DFT results

Ag2CuAlS4 (I-4) | DFT (PBEsol) | volume per atom: 20.0 Å3/atom
MoSiGe (P3_212), biaxial ε_∥ = +0.75%, (11-20) plane | DFT (PBEsol) | volume per atom: 14.2 Å3/atom